First-principles data

crystal  space group  system  method  work function Φ [eV]
Ti3ZnN  P63/mmc  (10-10) surface, 19.6 Å film  GGA-PBEsol  4.3
Zr₃O  R-3c, rhombohedral  (10-10) facet, thickness t = 4.8 Å  GGA-PBEsol  3.2
MgY2Sc  -  (110) film, about 7 Å thick  mBEEF  3.1
ScZrZn2  P4/mmm  (110) surface, 9.2 Å film  r2SCAN+SOC  3.9
Cu3Au-type InPt₃  -  (311) facet, thickness t = 3.6 Å  SG4  4.7
Mo₄W₂TaTi₂  C2/m, monoclinic  (100) facet, thickness t = 6.4 Å  HSE  4.2
Sn₂Al₃RuSc₃  P-62m, hexagonal  (10-10) facet, thickness t = 6.0 Å  HSE  4.0
CuAu₅  Amm2, orthorhombic  (010) facet, thickness t = 8.5 Å  r²SCAN  5.0
AuPdSrAs₂  P4/nmm, tetragonal  (100) facet, thickness t = 6.7 Å  GGA-PBEsol  4.2
In₃NiPd  P-3m1, trigonal  (10-10) facet, thickness t = 3.8 Å  r²SCAN  4.3
Al₂BaSi₂  I4/mmm, tetragonal  (101) facet, thickness t = 16.0 Å  HSE  4.1
Au3Al2  R-3m  (0001) surface, 10.3 Å film  GGA-PBEsol  4.6